{"formula": "YScIr", "sg": "C2/m", "xc": "DFT-r2SCAN", "unscreened plasma energy of the conduction electrons [eV]": 2.49, "lowest unscreened intraband plasma energy over electric-field directions [eV]": 2.27, "lowest bulk plasmon energy [eV]": 11.92, "plasmonic quality factor −ε1/ε2 at 633 nm": 0.32, "solar absorptance of an opaque sample [%]": 48, "visible light transmittance of a 10 nm film [%]": 39}
{"formula": "FeCoGe4", "sg": "I4/mcm", "xc": "DFT-r2SCAN", "unscreened plasma energy of the conduction electrons [eV]": 1.97, "lowest bulk plasmon energy [eV]": 18.76, "solar absorptance of an opaque sample [%]": 41, "visible light transmittance of a 10 nm film [%]": 15, "width of the photon-energy range with hyperbolic dispersion [eV]": 0.00, "average interband ε₂ between 800 and 2500 nm": 43}
{"formula": "Y3Sb2As", "sg": "I4/mmm", "xc": "r2SCAN+rVV10", "unscreened plasma energy of the conduction electrons [eV]": 1.93, "lowest bulk plasmon energy [eV]": 15.43, "solar absorptance of an opaque sample [%]": 61, "visible light transmittance of a 10 nm film [%]": 37, "width of the photon-energy range with hyperbolic dispersion [eV]": 0.00, "average interband ε₂ between 800 and 2500 nm": 8.3}
{"formula": "MnFeCoGe", "sg": "F-43m", "xc": "DFT-r2SCAN", "unscreened plasma energy of the conduction electrons [eV]": 6.00, "lowest bulk plasmon energy [eV]": 20.58, "solar absorptance of an opaque sample [%]": 42, "visible light transmittance of a 10 nm film [%]": 23, "average interband ε₂ between 800 and 2500 nm": 14}
{"formula": "LaRh2In2", "sg": "P4/nmm", "xc": "DFT-r2SCAN", "unscreened plasma energy of the conduction electrons [eV]": 3.64, "lowest unscreened intraband plasma energy over electric-field directions [eV]": 2.82, "lowest bulk plasmon energy [eV]": 11.30, "plasmonic quality factor −ε1/ε2 at 633 nm": 0.13, "solar absorptance of an opaque sample [%]": 40, "visible light transmittance of a 10 nm film [%]": 25}
{"formula": "Sc2ZrRh5Ge2", "sg": "P4/mbm", "xc": "DFT-r2SCAN", "unscreened plasma energy of the conduction electrons [eV]": 3.82, "lowest unscreened intraband plasma energy over electric-field directions [eV]": 1.58, "lowest bulk plasmon energy [eV]": 14.17, "solar absorptance of an opaque sample [%]": 44, "visible light transmittance of a 10 nm film [%]": 26, "width of the photon-energy range with hyperbolic dispersion [eV]": 0.00}
{"formula": "Sc3Cu2Ag", "sg": "P4/mmm", "xc": "DFT-r2SCAN", "unscreened plasma energy of the conduction electrons [eV]": 5.03, "lowest unscreened intraband plasma energy over electric-field directions [eV]": 4.90, "lowest bulk plasmon energy [eV]": 12.26, "plasmonic quality factor −ε1/ε2 at 633 nm": 0.38, "solar absorptance of an opaque sample [%]": 40, "visible light transmittance of a 10 nm film [%]": 52}
{"formula": "SrMg5Pt2", "sg": "Immm", "xc": "DFT-r2SCAN", "unscreened plasma energy of the conduction electrons [eV]": 5.13, "lowest unscreened intraband plasma energy over electric-field directions [eV]": 4.97, "lowest bulk plasmon energy [eV]": 8.73, "plasmonic quality factor −ε1/ε2 at 633 nm": 1.1, "solar absorptance of an opaque sample [%]": 27, "visible light transmittance of a 10 nm film [%]": 37}
{"formula": "Mg5Pt6In", "sg": "Immm", "xc": "DFT-r2SCAN", "unscreened plasma energy of the conduction electrons [eV]": 6.60, "lowest unscreened intraband plasma energy over electric-field directions [eV]": 5.52, "lowest bulk plasmon energy [eV]": 16.01, "plasmonic quality factor −ε1/ε2 at 633 nm": 0.42, "solar absorptance of an opaque sample [%]": 32, "visible light transmittance of a 10 nm film [%]": 28}
{"formula": "Sc2NTe", "sg": "R-3m", "xc": "DFT-r2SCAN", "unscreened plasma energy of the conduction electrons [eV]": 3.41, "lowest unscreened intraband plasma energy over electric-field directions [eV]": 1.16, "lowest bulk plasmon energy [eV]": 17.40, "solar absorptance of an opaque sample [%]": 59, "visible light transmittance of a 10 nm film [%]": 39, "width of the photon-energy range with hyperbolic dispersion [eV]": 0.37}
{"formula": "Zr2Ni2Si3", "sg": "Cmcm", "xc": "DFT-r2SCAN", "unscreened plasma energy of the conduction electrons [eV]": 2.23, "lowest unscreened intraband plasma energy over electric-field directions [eV]": 1.60, "lowest bulk plasmon energy [eV]": 18.40, "solar absorptance of an opaque sample [%]": 46, "visible light transmittance of a 10 nm film [%]": 22, "width of the photon-energy range with hyperbolic dispersion [eV]": 0.00}
{"formula": "Zr5Ru6Al", "sg": "Immm", "xc": "DFT-r2SCAN", "unscreened plasma energy of the conduction electrons [eV]": 3.77, "lowest unscreened intraband plasma energy over electric-field directions [eV]": 3.51, "lowest bulk plasmon energy [eV]": 13.37, "solar absorptance of an opaque sample [%]": 47, "visible light transmittance of a 10 nm film [%]": 21, "width of the photon-energy range with hyperbolic dispersion [eV]": 0.00}
{"formula": "AcNiGa2", "sg": "Cmmm", "xc": "DFT-r2SCAN", "unscreened plasma energy of the conduction electrons [eV]": 3.71, "lowest unscreened intraband plasma energy over electric-field directions [eV]": 2.02, "lowest bulk plasmon energy [eV]": 12.82, "plasmonic quality factor −ε1/ε2 at 633 nm": 0.11, "solar absorptance of an opaque sample [%]": 45, "visible light transmittance of a 10 nm film [%]": 32}
{"formula": "BaY2Pt9", "sg": "R-3m", "xc": "DFT-r2SCAN", "unscreened plasma energy of the conduction electrons [eV]": 3.50, "lowest unscreened intraband plasma energy over electric-field directions [eV]": 2.73, "plasmonic quality factor −ε1/ε2 at 633 nm": 0.18, "solar absorptance of an opaque sample [%]": 38, "visible light transmittance of a 10 nm film [%]": 19, "width of the photon-energy range with hyperbolic dispersion [eV]": 0.00}
{"formula": "LaAu5Ge2", "sg": "Immm", "xc": "DFT-r2SCAN", "unscreened plasma energy of the conduction electrons [eV]": 4.56, "lowest unscreened intraband plasma energy over electric-field directions [eV]": 4.37, "lowest bulk plasmon energy [eV]": 11.10, "plasmonic quality factor −ε1/ε2 at 633 nm": 0.13, "solar absorptance of an opaque sample [%]": 42, "visible light transmittance of a 10 nm film [%]": 27}
{"formula": "Au5Al4", "sg": "Immm", "xc": "DFT-r2SCAN", "unscreened plasma energy of the conduction electrons [eV]": 5.67, "lowest unscreened intraband plasma energy over electric-field directions [eV]": 4.45, "lowest bulk plasmon energy [eV]": 16.06, "plasmonic quality factor −ε1/ε2 at 633 nm": 0.50, "solar absorptance of an opaque sample [%]": 29, "visible light transmittance of a 10 nm film [%]": 16}